First-principles data

- Mg4ZnHgO6 in C2/m, no. 12: r2SCAN+D3(BJ)-ATM formation energy -2.24 eV per atom
- ordered Hg0.5Zn0.5Se0.5S0.5 in Cc, no. 9, uniaxial strain ε = -2.4% along [010]: r2SCAN (remark: without LO-TO splitting) highest zone-center phonon 308 cm⁻¹